(0 1 0) Al4CuPdCa2 surface (Amm2), 10.4 Å thick film by DFT (PBEsol) -> specific surface energy 1.3 J m-2
(0001) Cu3Ag2 surface (R-3m), 10.7 Å thick film by MS-PBEl -> density of states N(E) averaged over approximately EF ± 0.2 eV 0.292 states/eV per atom
2H delafossite AlCuO2, substitutional selenium impurity at the oxygen site (Se_O), 1/16 substitution by hybrid DFT (HSE06) -> calculated widest gap in the density of states around EF 2.693 eV, calculated energy separation between the highest filled and lowest empty states 2.693 eV
TiBaO3 (C2/c) by DFT (PBEsol) -> calculated minimum vertical band gap 4.136 eV; vs experimental value: TiBaO3 (tetragonal, P4mm): smallest direct gap = 3.13 eV (single crystal, 298 K, from k^2 extrapolation, optical absorption edge)
(0 1 0) Al5NiRh6 surface (Cmmm), 12.6 Å thick film by HISS -> total magnetic moment per atom 0.2 μB/atom
Ru3MoV2 (P4/mmm), neutral vacant molybdenum site (Va_Mo), 24-atom supercell by DFT (r2SCAN) -> mean outward relaxation of the nearest neighbours around the defect -0.059 Å, largest displacement magnitude among host-lattice atoms 0.240 Å
AlCo6Fe5, film with its surfaces parallel to the (001) planes, roughly 12 Å in thickness, a {110} face of the cubic parent, outermost cobalt substituted with iridium by DFT (PBEsol) -> density of states N(E) averaged over approximately EF ± 0.2 eV 0.611 states/eV per atom, spin polarization near the Fermi level -29.48 %, maximum site-projected spin moment 2.911 Bohr magnetons
Ag2TeS (Cmc2_1) by DFT (r2SCAN) -> density of states N(E) averaged over approximately EF ± 0.2 eV 0.119 states/eV per atom